Computed values

| Compound | Symmetry | System | Functional | Result |
|---|---|---|---|---|
| GeVO4 | Cmmm, no. 65 | - | HSE | computed band gap 2.96 eV |
| Ta30Ir7Cu3 | Pmmm, no. 47 | compare: mixture | RPBE | band gap in RPBE 0.00 eV |